First-principles data

According to HISS, N on O's site in amorphous InGaZnO4 (at an O site originally bonded to Ga at 1.88 Å, Zn at 2.06 Å, Ga at 2.15 Å, In at 2.18 Å) (remark: a learned potential made the glass; not checked against measurements, and a related check on crystals missed; a single hole may be bound too weakly; one site in one model; may include the glass's own relaxation; includes a lasting rearrangement of the glass) has a U_eff of 0.28 eV.